{"formula": "Sc2Cu2Al", "sg": "P4/mbm, no. 127", "xc": "r²SCAN", "bulk modulus B [GPa]": 99}
{"formula": "MnPdPtAl", "sg": "F-43m, no. 216", "xc": "r²SCAN", "bulk modulus B [GPa]": 173}
{"formula": "MoOF4", "sg": "P21/c", "xc": "r2SCAN+rVV10", "bulk modulus B [GPa]": 17}
{"formula": "TaWCr4", "sg": "F-43m, no. 216", "xc": "r²SCAN", "bulk modulus B [GPa]": 276}
{"formula": "NiCu2Zn", "sg": "I-4m2", "xc": "r²SCAN", "bulk modulus B [GPa]": 166}
{"formula": "SrPd4SbAs2", "sg": "P4/mmm, no. 123", "xc": "r²SCAN", "bulk modulus B [GPa]": 104}
{"formula": "PtCuGa", "sg": "C2/m, no. 12", "xc": "r²SCAN", "bulk modulus B [GPa]": 163}
{"formula": "HfNi9Si2", "sg": "P4/mmm, no. 123", "xc": "r²SCAN", "bulk modulus B [GPa]": 223}
{"formula": "Hf6ZnGa", "sg": "P4/mmm, no. 123", "xc": "r²SCAN", "bulk modulus B [GPa]": 112}
{"formula": "HoAgSe2", "sg": "P212121, no. 19", "xc": "r²SCAN", "bulk modulus B [GPa]": 58}
{"formula": "Hf4AlN2", "sg": "Cmcm, no. 63", "xc": "r²SCAN", "bulk modulus B [GPa]": 185}
{"formula": "Hf2FePd", "sg": "P4/mmm, no. 123", "xc": "r²SCAN", "bulk modulus B [GPa]": 153}